Simulation summary

Within transition-state theory on r²SCAN+rVV10 (no better than guessing on published processes), the initial uptake of tricarbonyl(trimethylenemethane)ruthenium after the inhibitor 3-hexyne (100 Pa; a full layer wherever it stays) on model Mo native-oxide surface (amorphous MoO<sub>3</sub>, 4.1 OH sites/nm²) with respect to amorphous SiO<sub>2</sub> (4.1 OH sites/nm²) (partial pressure of the precursor: 10 Pa) (remark: this method missed its lab check on sticking probabilities; first steps on ideal surfaces, not a film's selectivity; one patch of a glass that a learned potential made; the limits are for a further step that takes 1 s or no time; the reference surface relaxed to a lower form; the slab has a lower form; this approach missed its lab check on selectivity; uptake on oxidised Mo is rough) is found to have a lower-bound log₁₀ uptake-rate ratio, oxidised Mo/SiO<sub>2</sub>, at 250 °C of -11.1, a lower-bound log₁₀ uptake-rate ratio, oxidised Mo/SiO<sub>2</sub>, at 350 °C of -9.0, an upper limit of the base-10 logarithm of the uptake rate on oxidised molybdenum relative to SiO<sub>2</sub> at 250 °C of -9.6 and an upper limit of the base-10 logarithm of the uptake rate on oxidised molybdenum relative to SiO<sub>2</sub> at 350 °C of -5.8.